Simulation summary

Crystal & Symmetry & System & Functional & Remark & Result \\
\hline
gas-phase reaction [ZnI2]2 → 2 ZnI2 & - & - & a collision-limit estimate on PBE0-D3(BJ) & not checked against measurements & log10 of the upper-bound first-order rate constant (s⁻¹) in the high-pressure limit at 200 °C 7.3; log10 of the upper-bound first-order rate constant (s⁻¹) in the high-pressure limit at 300 °C 8.9; log10 of the upper-bound first-order rate constant (s⁻¹) in the high-pressure limit at 400 °C 10.1 \\
transition state of the gas-phase oxidative addition Ru(dmbd)(CO)2 + H2O → RuH(dmbd)(OH)(CO)2 & - & singlet path; dmbd: 2,3-dimethylbutadiene & ωB97X-D3(BJ) & - & d(O–H) of the breaking bond 1.56 Å; MBO of the breaking O–H bond 0.23; incipient Ru–O bond distance 2.14 Å; BO_Mayer(Ru–O) of the forming bond 0.62; incipient Ru–H bond distance 1.59 Å; BO_Mayer(Ru–H) of the forming bond 0.63 \\
the reaction HCOO* → CO2* + H* on Mo(111) & - & - & r2SCAN+rVV10//rev-vdW-DF2 & not checked against measurements & reaction energy for separately adsorbed reactants and products -0.36 eV \\
parallel-aligned van der Waals bilayer of WSi$_{2}$N$_{4}$ with an AbBcBbA bottom layer and a BcCaCcB top layer & - & stacking written from the bottom layer up, anion sites capitalized, field D/ε0 applied normal to the layers, positive toward the top, no relaxation in the field & HSE06 on r2SCAN+rVV10 geometries & not checked against measurements & perpendicular electronic 2D polarizability α$_{2D}$/ε_0 (slope of potential step vs. external field) 15.15 Å \\
CH$_{4}$ adsorbed on H-terminated Si(110), with one H on each top Si atom & - & undissociated, 0.80 molecules/nm² & RPBE-D3//r2SCAN+rVV10 & not checked against measurements & E$_{ads}$ (negative for stable adsorption) -0.11 eV \\
gaseous MgI(OH) & - & name: hydroxoiodomagnesium & ωB97M-V//ωB97X-D3(BJ) & not checked against measurements & vertical ionisation energy (VIE) 9.71 eV; adiabatic IE 9.44 eV; vertical EA 0.18 eV; adiabatic electron affinity E$_{ea}$ 0.73 eV; anion vertical electron detachment energy (VEDE) 1.54 eV \\
vacancy left by removing one Si atom from the Si-terminated (110) surface of B20 RhSi & - & without reconstruction, thermodynamically most stable termination & r2SCAN & not checked against measurements & ν$_{0}$ along [001] from the Vineyard formula 15 THz; abs(ν‡), imaginary mode at the transition state, along [001] 3.2 THz \\
a-Al$_{2}$O$_{3}$/bixbyite In$_{2}$O$_{3}$(001) & - & O atom (bonded to 2 Al at 1.93 to 1.98 Å and 2 In at 2.14 to 2.17 Å; at the interface) in a stack & HSE06 ΔSCF & atoms' shifts narrowly missed their lab check; one small model of the interface & core-level O 1s binding-energy shift (relative to the mean line inside the bixbyite In2O3) 0.63 eV \\
In-Ga-Zn oxide (amorphous, 10:1:1 metal atomic ratio) & - & Ga atom (bonded to 4 O; 2.85 Å from the defect) at interstitial H (charge -1; as a hydroxyl; nearest metals In at 2.5 Å, In at 2.8 Å, In at 2.8 Å, Ga at 2.8 Å and Zn at 2.9 Å) & r2SCAN & not checked against measurements; a learned potential made the glass; it may ionize in a larger cell; metals trap two of the electrons, and in HSE06 such forms are almost never as stable as charge +1; includes a lasting rearrangement of the glass; without the cell's charged background, about 0.2 eV higher per unit of positive charge; with the core hole its sign may differ & initial-state Ga 1s core-level shift (CLS) from the mean Ga binding energy in the defect-free film -0.19 eV; initial-state Ga 1s core-level shift (CLS) from the same atom's binding energy in the pristine structure -0.07 eV \\
otherwise H-covered 4H-SiC(0001) & - & reaction C2H4(g) → C2H4* (addition to dangling bonds; one C atom bonds to each site) at two neighbouring top atoms (bare Si and bare Si), 0.98 nm² cell & r2SCAN+rVV10 & not checked against measurements; its electronic state is in doubt & reaction energy relative to the separated reactants -3.88 eV \\
GaP & F-43m & O on P's site at the intrinsic stacking fault on (111), charge +1 & r2SCAN (VASP) & - & Bader charge on O at the site closest to the fault plane -1.2 e; distance from O on the site closest to the fault plane to its nearest Ga neighbor 2.018 Å; off-center displacement of O at the site closest to the fault plane 0.43 Å; net atomic charge of O from Bader analysis, far from the fault -1.2 e; distance from O to its nearest Ga neighbor in the bulk-like region far from the fault 2.027 Å; off-center displacement of O far from the fault 0.38 Å \\
cubic Y$_{2}$O$_{3}$ & Ia$\bar{3}$ & O$_{\mathrm{i}}$ center, charge +1, spin 1/2, about C1 symmetry, nucleus: O with 4 Y at 2.26 to 2.37 Å, 3.75 Å from the atom with the most spin & PBEsol on HSE06 geometries & - & ¹⁷O isotropic hyperfine coupling constant -1.81 MHz; uniaxial hyperfine constant b of the oxygen-17 nucleus (A∥ = a + 2b) -4.25 MHz; ¹⁷O nuclear quadrupole coupling e²Qq/h -0.52 MHz; N↑ − N↓ in the atom's Voronoi cell 0.027 electrons \\
the product complex of the gas-phase ligand exchange RuF5 + SiH2Cl2 → RuHF4 + SiHCl2F & - & quartet & PW6B95-D3(BJ)//ωB97X-D3(BJ) & not checked against measurements & enthalpy change from the free reactants at 298 K -243.1 kJ mol⁻¹ \\
bare Ru(0001) & - & HfI4 adsorbed on a full inhibitor layer of butanal (bound by butanal → C4H7O* + ½ H2; 3.8 per nm²), 1.57 nm² cell & transition-state theory on rev-vdW-DF2//r2SCAN+rVV10 & not checked against measurements; it binds more strongly between the inhibitors; with estimated vibrations & lg(k$_{des}$/s⁻¹), molecular desorption, T = 150 °C 12.7 \\
Σ89 (850)[001] symmetric tilt grain boundary in fcc Rh & - & - & r2SCAN & this method missed its lab check & GB energy 1.615 J/m²; excess volume per unit area 0.34 Å \\
In-Ga-Zn oxide (amorphous, 3:1:2 metal atomic ratio) & - & In atom (bonded to 5 O; to 6 O without the defect; 2.51 Å from the defect) at an O vacancy holding one H (charge +1; as H on metal; the missing O was bonded to 1 In, 1 Ga and 2 Zn; nearest metals Zn at 2.0 Å, Zn at 2.0 Å, In at 2.5 Å, Ga at 2.9 Å and Ga at 3.2 Å) & LAK on r2SCAN geometries & such values missed their lab check, which had only other elements; a learned potential made the glass & C_Q(¹¹⁵In) 219 MHz \\
gaseous RhBr4 & - & name: rhodium tetrabromide & ωB97M-V//ωB97X-D3(BJ) & - & ground-state multiplicity 2 \\
adsorbate-free Si$_{0.75}$Ge$_{0.25}$(001)-(2×1) with its in-plane lattice constrained to that of Si (−1.0%) & - & reaction SiH4(g) → SiH3* + H* (dissociative adsorption) at the two atoms of one dimer (bare Si and bare Si), surface supercell of 2.36 nm² & transition-state theory on HSE06-D3(BJ)//r2SCAN+rVV10 & r2SCAN+rVV10 missed its lab check on barriers; one random arrangement of the alloy & lg(r/s⁻¹) per free surface site, gas → TS, 1 Torr, 400 °C 3.7; lg(r/s⁻¹) per free surface site, gas → TS, 1 Torr, 600 °C 3.6; lg(r/s⁻¹) per free surface site, gas → TS, 1 Torr, 800 °C 3.5; lg(r/s⁻¹) per free surface site, gas → TS, 1 Torr, 1000 °C 3.5; log10 k (s⁻¹) for barrier crossing from the adsorbed state, 400 °C 9.2; log10 k (s⁻¹) for barrier crossing from the adsorbed state, 600 °C 9.8 \\
amorphous InGaZnO4 & - & In atom (with a share of the trapped electrons; neighbours O at 2.08, 2.17 and 2.26 Å; nearest metal Ga at 2.64 Å; 1.57 Å from the defect) at an O vacancy holding one H (charge -1; as H on metal; the missing O was bonded to 1 In, 1 Ga and 1 Zn; nearest metals In at 1.6 Å, Ga at 1.7 Å, Zn at 2.5 Å, Zn at 2.7 Å and Ga at 3.7 Å) & r2SCAN & not checked against measurements; a learned potential made the glass; metals trap two of the electrons, and in HSE06 such forms are almost never as stable as charge +1; without the cell's charged background, about 0.2 eV higher per unit of positive charge; with the core hole its sign may differ & initial-state In 1s core-level shift (CLS) from the mean In binding energy in the defect-free film 0.43 eV; initial-state In 1s core-level shift (CLS) from the same atom's binding energy in the pristine structure 0.04 eV \\
one manganese atom on an unsupported 1H-NbS$_{2}$ monolayer with a pair of sulfur vacancies stacked directly above one another in the two faces & - & - & RPBE on rev-vdW-DF2 geometries & the same calculation in r2SCAN+rVV10 missed its lab check & depth of the deepest binding site below the free-atom energy (positive if bound) 3.02 eV; ΔE$_{TS}$ for atom permeation, referenced to the gas-phase atom -0.85 eV; ΔE at the most stable site, relative to an adatom on the defect-free sheet 0.37 eV; energy change from an adatom on the pristine sheet to the transition state for crossing the sheet 2.54 eV \\
interstitial O near the interface of amorphous Al2O3 on amorphous InGa3Zn2O8 & - & 1.6 Å into the amorphous InGa3Zn2O8 from interface 2, bonded to 1 O at charge +2, bonded to 2 Ga + 1 Zn at charge -2 & HISS & one site in one model; includes a wider rearrangement of the stack; the same calculation in HSE06 missed its lab check & (0/-2) charge transition level above the VBM of amorphous InGa$_{3}$Zn$_{2}$O$_{8}$ 2.32 eV \\
surface reaction SiHCl$_{2}$(ads) → SiHCl(ads) + Cl(ads) on C49-TiSi$_{2}$(021) with Si termination (lattice parameters a < c < b) & - & - & r2SCAN+rVV10//rev-vdW-DF2 & the same calculation in rev-vdW-DF2 missed its lab check & transition-state energy relative to the adsorbed reactant 0.66 eV \\
the gas-phase dissociation GaH3(CO) → GaH2(CO) + H & - & - & B2GP-PLYP-D3(BJ)//ωB97X-D3(BJ) & not checked against measurements & BDE(0 K) 3.15 eV \\
Ca-Pt-In compound CaPtIn & Pnma & r²SCAN geometry, b < a < c setting & PBEsol & - & Fermi velocity averaged over the Fermi surface 6.26 ×10⁵ m/s \\
Si0.5Ge0.5(100)-(2×1), with one Cl on each dimer atom & - & recoil ejection of SiCl from the surface, kick along the outward normal to the group SiCl as a whole, which has 1 Si-Si and 2 Si-Ge bonds to the surface and whose Si lies 2.05 Å below the highest atom, 1.22 nm² cell at 0 K, one trajectory after a recoil of 7.958 eV & r2SCAN molecular dynamics & - & E$_{k}$ of SiCl normal to the surface (t = 125.78 fs) 1.01 eV; E$_{k}$ of SiCl normal to the surface (t = 156.07 fs) 0.78 eV; E$_{k}$ of SiCl normal to the surface (t = 190.86 fs) 0.64 eV \\
amorphous InGaZnO$_{4}$ capped with amorphous SiO$_{2}$ & - & O atom (bonded to 1 Si at 1.67 Å and 2 In at 2.09 to 2.19 Å; 2.9 Å from the defect's centre; 1.2 Å into the amorphous InGaZnO4 from the interface) at an O vacancy with added F (charge +1; 1.3 Å into the amorphous InGaZnO4 from the interface) in a stack & r2SCAN ΔSCF on HSE06 geometries & atoms' shifts narrowly missed their lab check; one small model of the interface; includes a wider rearrangement of the stack & ΔBE(O 1s) vs. the interior mean of defect-free amorphous InGaZnO$_{4}$ 0.75 eV \\
Si dangling bond (backed by two Si and one O) with added F near the interface of SiO2 on Si(001) (model 3) & - & 0.8 Å from interface 2 on the Si side & HSE06 & one site in one model; the site was built around H, so may be tight; a lower structure may be missing; not checked against measurements & passivation energy relative to F$_{2}$ molecules (negative if exothermic) with the Fermi level at Si midgap -4.86 eV; ΔE$_{pass}$ (from HF, 1/2 H$_{2}$ released, E$_{F}$ at Si midgap, negative if exothermic) -1.95 eV \\
In-Ga-Zn oxide (amorphous, 1:2:1 metal atomic ratio) & - & O atom (bonded to 1 In and 2 Ga; 3.25 Å from the defect) at interstitial H (charge +1; as a hydroxyl; nearest metals Ga at 2.4 Å, In at 2.6 Å, In at 2.7 Å, In at 2.9 Å and In at 3.0 Å) & HSE06 on r2SCAN geometries & such values missed their lab check; a learned potential made the glass & ¹⁷O QCC (C_Q) 4.79 MHz \\
hydroxylated α-cristobalite SiO$_{2}$(101) (single silanols, 4.9 OH/nm²) & - & N atom (in C9H17HfN2O3; bonded to 2 C and Hf; accepting an H bond from O; one of 2 alike) of the adsorbed product of the step O-Hf(C5H5)(NMe2)2* + O3 → O-Hf(NMe2)2(C5H5O3)* (earlier: HfCp(NMe2)3 binds at O-H and loses NMe2 as HNMe2), coverage = 0.61/nm2 & HSE06 ΔSCF on r2SCAN+rVV10 geometries & its lab check passed, but had no case like this; the product may have lower forms & BE(N 1s) relative to E$_{vac}$ of the surface prior to adsorption (single-line experimental calibration) 403.53 eV \\
beta-Si$_{3}$N$_{4}$ & - & (Mg$_{\mathrm{Si}}$ + O$_{\mathrm{N}}$) complex, charge +1, spin 1, on the N site with 3 Si at a mean 1.74 Å, about C1 symmetry, nucleus: Si with 4 N at 1.71 to 1.74 Å, 1.74 Å from the atom with the most spin & PBEsol on HSE06 geometries & - & N↑ − N↓ in the atom's Voronoi cell 0.003 electrons \\
gaseous Zn(MeCp) & - & name: (methylcyclopentadienyl)zinc & B2GP-PLYP-D3(BJ)//ωB97X-D3(BJ) & not checked against measurements & vertical ionisation energy (VIE) 7.73 eV; adiabatic IE 7.40 eV; vertical EA 1.18 eV; AEA (anion rearranges) 1.86 eV; anion vertical detachment energy (after anion rearrangement) 2.69 eV \\
the reaction CHCC* → CH* + C2* on Si-terminated IrSi(011) (axes b < a < c) & - & - & harmonic transition-state theory on r2SCAN+rVV10//rev-vdW-DF2 & the same calculation in rev-vdW-DF2 missed its lab check on barriers & log10 of the forward rate constant in s⁻¹ at 200 °C -3.7; log10 of the forward rate constant in s⁻¹ at 300 °C -0.8; log10 of the forward rate constant in s⁻¹ at 400 °C 1.2; log10 of the reverse rate constant in s⁻¹ at 300 °C, per site at unit coverages 7.9 \\